Calculated properties

| Formula | Symmetry | Method | Remark | Result | experimental value |
|---|---|---|---|---|---|
| PtMg$_2$ | I4/mcm, #140 | DFT (r2SCAN) | - | Drude plasma energy (mean over directions) 4.420 eV; Drude plasma energy (in the basal plane) 4.788 eV; Drude plasma energy (along c) 3.574 eV; resistivity times mean free path, ρλ (mean over directions) 19.68 10⁻¹⁶ Ω m²; resistivity times mean free path, ρλ (in the basal plane) 16.92 10⁻¹⁶ Ω m²; resistivity times mean free path, ρλ (along c) 29.23 10⁻¹⁶ Ω m² | - |
| MnFrBr$_3$ | P6$_3$/mmc, #194 | DD-PBE0 | not the ground state | largest spin moment on one atom 4.675 μB | - |
| FeAlO$_3$ | Amm2, #38 | PBEsol+SOC | not the ground state | magnetic moment 0.69 μB/atom | FeAlO3 (orthorhombic, Pna21): saturation moment per atom 0.08 μB (powder, approximate, spontaneous magnetization per Fe) |
| Bi$_2$Ag$_2$LaSr | P$\bar{3}$m1, #164 | DFT (r2SCAN) | - | formation energy -0.69 eV/atom | - |